DFT results

Compound  Case  Method  Remark  Result
[Cu(NH3)(H2O)5]3+ cation in aqueous media  S = 1 state in an octahedral environment  B3LYP-D4/C-PCM with no outer waters  -  O-H bond length of the most positive H 0.977 Å; zero-point energy 438.8 kJ/mol; coordination number of Cu 6
a free-standing (100) film of 6 cation layers cut from antipolar orthorhombic (Pbca) ZrO2  indexed on a 10.1 × 5.3 × 5.1 Å cell, with 2 HF taken up on each face per 27 Å² cell  LDA on r2SCAN+rVV10 geometries  not checked against measurements; the bare film is only metastable  energy change from the bare film (per HF taken up, negative if favorable) -2.477 eV